Calculated properties

Formula, Space group, Method, Remark, Electronic density of states near the Fermi level (within about 0.2 eV) [states/eV per atom]
PbAu₂CO, Amm2, PBE+D3(BJ), doubtful, 0.328